gaseous CoCl2(SMe2), name: dichloro(dimethyl sulfide)cobalt by G0W0@ωB97X-D3(BJ)//ωB97X-D3(BJ) (remark: not checked against measurements) -> vertical ionization energy from occupied level 19 (counted from the HOMO, degenerate levels as one) 14.1 eV, vertical ionization energy from occupied level 20 (counted from the HOMO, degenerate levels as one) 14.2 eV, vertical ionization energy from occupied level 21 (counted from the HOMO, degenerate levels as one) 14.9 eV, vertical ionization energy from occupied level 22 (counted from the HOMO, degenerate levels as one) 15.2 eV, vertical ionization energy from occupied level 23 (counted from the HOMO, degenerate levels as one) 15.6 eV, vertical ionization energy from occupied level 24 (counted from the HOMO, degenerate levels as one) 15.9 eV
non-crystalline Ga-Zn oxide of metal composition Ga:Zn = 1:5, O atom (bonded to 4 Zn at 1.95 to 2.03 Å) (the lower in coupling of 2 such), quenched sample no. 7, free of defects by r²SCAN (remark: such values missed their lab check; a learned potential made the glass) -> C_Q(¹⁷O) -1.64 MHz, EFG asymmetry parameter η 0.76
non-crystalline In-Ga oxide of metal composition In:Ga = 3:1, O atom (bonded to 2 In and 1 Ga; 3.06 Å from the defect) at an O vacancy (charge 0; the missing O was bonded to 3 In and 1 Ga; nearest metals In at 1.7 Å, In at 2.0 Å, Ga at 2.4 Å, In at 2.7 Å and In at 3.6 Å) by r²SCAN (remark: such values missed their lab check; a learned potential made the glass) -> C_Q(¹⁷O) 4.73 MHz, EFG asymmetry parameter η 0.22
quartz (silicon(IV) oxide) (P3₂21, no. 154), tin atom occupying a silicon lattice site (Sn(Si)) by DD-RSH-CAM (remark: the host's gap may be too wide) -> (+/0) charge transition level above the VBM 1.88 eV, (+/0) charge transition level below the CBM 9.08 eV, (0/2−) charge transition level above the VBM 8.46 eV, (0/2−) charge transition level below the CBM 2.50 eV
amorphous oxide with a metal composition of In:Ga:Zn = 4:1:1, O atom (of a hydroxyl; neighbours Zn at 2.10 Å (which has 4 O), In at 2.25 Å (5 O), In at 2.28 Å (6 O); H at 0.973 Å; 0.97 Å from the defect) at interstitial H (charge -1; as a hydroxyl; nearest metals Zn at 2.3 Å, In at 2.6 Å, In at 2.6 Å, Zn at 2.9 Å and In at 3.0 Å) by r²SCAN (remark: such values missed their lab check; a learned potential made the glass; it may ionize in a larger cell; metals trap two of the electrons, and in HSE06 such forms are almost never as stable as charge +1) -> C_Q(¹⁷O) -6.28 MHz, EFG asymmetry parameter η 0.38
dimerized Ge(100) (2×1) with a monolayer of Cl, one on each dimer atom, O atom (in O4Ru; bonded to Ru, and to Ge of the surface; one of 2 alike) of reacted RuO4 (inserted into a surface bond), at a coverage of 0.78/nm² by r2SCAN+rVV10 (remark: other products may be lower) -> bonded O–Ru distance 1.90 Å, oxygen–germanium bond distance to the surface 1.81 Å, height above the topmost non-hydrogen atom of the adsorbate-free surface -0.8 Å
w-AlN with 6.25% O on the anion sublattice and 2.08% compensating vacancies on the cation sublattice, (0001) film at -1% biaxial strain, Al47N45O3 cell, lowest unconstrained path found for polarization reversal in 48 formula units by HSE06 on r2SCAN+rVV10 geometries (remark: not checked against measurements) -> ΔEsw (switching barrier) 84.7 meV per formula unit
adsorbed silicon atoms on the Al/Cu-terminated η2-CuAl(001) surface, indexed with b < c < a, 1.23 nm² surface supercell by rev-vdW-DF2 (remark: at best metastable in rev-vdW-DF2) -> eΦ at an adsorbate coverage of 16.2 per nm² 4.66 eV, layer-averaged Bader charge of the adsorbates at a surface density of 16.2 nm⁻² -0.21 e, eΦ at an adsorbate coverage of 17.0 per nm² 4.65 eV, layer-averaged Bader charge of the adsorbates at a surface density of 17.0 nm⁻² -0.21 e
atomic Al adsorbed on Al-terminated Al3Ti(110) precovered with 5.7 Al(CH3) per nm², 1.4 nm² surface supercell by RPBE//rev-vdW-DF2 (remark: the same calculation in rev-vdW-DF2 missed its lab check on clean surfaces; the layer rearranges into a lower form than its reference; the search may have missed a lower arrangement of the layer) -> ΔE_form vs. Al(s) -0.08 eV, E_ads − E_ads(clean surface), positive if weaker -0.11 eV
N-doped amorphous Ga-Zn-O (one N_O, Ga:Zn = 2:1), originally four-coordinate O site, 1.94 Å to Ga, 1.97 Å to Zn, 1.98 Å to Zn, 2.13 Å to Ga by HSE06 (relaxed in HSE06) (remark: a learned potential made the glass; not checked against measurements, and a related check on crystals missed; the RPA puts such levels lower in energy; one site in one model; includes a lasting rearrangement of the glass) -> (+/−) charge transition level below the CBM 1.68 eV
third transition state in the aqueous cleavage of the Si-N bond of Si(OH)2F-NHSiH3 (a cluster model of silicon nitride) by HO2⁻ (keeping its O-O bond), 3 further explicit waters, etchant at 1 mol/L, associative path; at this point: Si-N breaks by ωB97M-V/SMD//B3LYP-D4 -> WBI(Si–N_leaving) 0.20, IAO partial charge of the central Si 1.93 e, IAO charge on the leaving N -0.98 e
Ag atom dissolved interstitially in amorphous GeSe₂, mean of per-cell minimum-energy sites by PBEsol on r2SCAN geometries (remark: not checked against measurements; a learned potential made the glass; the guest binds to a flaw of the glass in some cells; a charge between them is left out, as it didn't stay on the guest) -> (+/−) charge transition level above the VBM 0.41 eV
indium gallium zinc oxide (InGaZnO4) (P2/m), Tc at the Ga position, Ga and Zn ordered in rows, charge +1, spin 3/2, about Cs symmetry, nucleus: Tc with 5 O at 1.89 to 2.09 Å, part of the defect and with the most spin by DD-PBE0 on HSE06 geometries (remark: transition-metal guests' couplings missed their lab check; the orbital term is left out, and may be large) -> A_iso(⁹⁹Tc) -341 MHz, ⁹⁹Tc dipolar hyperfine constant b (A∥ = a + 2b) -14.9 MHz
In vacancy in the interface region of Al₂O₃ on In-terminated InP(001), 9.4 Å into the InP from interface 2, the lower cation-terminated (001) face of InP against Al2O3, at a site bonded to 4 P by HISS (remark: one site in one model; a metastable level in HSE06; the same calculation in HSE06 missed its lab check) -> ε(-2/-3) − E_VBM, InP 1.32 eV
a Si dangling bond (backed by three O) near the interface of SiO2 on Si(001), 3.1 Å into the amorphous SiO2 from interface 1, total charge 0, reaction: Si-Cl + H2O → Si-OH + HCl by HSE (remark: one path at one site in one model; the top is that of the reactants' approach, before the bond breaks; the products have a lower arrangement; not checked against measurements) -> ETS − EFS 0.85 eV
Co2Si (Pnma), randomly placed interstitial O atoms, 3.1 per 100 lattice sites, begun with parallel moments by r2SCAN on PBEsol geometries (remark: any ferromagnetism of this host is weak, and may not be real; this functional tends to overestimate metals' moments) -> average local moment magnitude 0.57 μ_B, maximum magnitude of the on-site magnetic moment 1.51 μ_B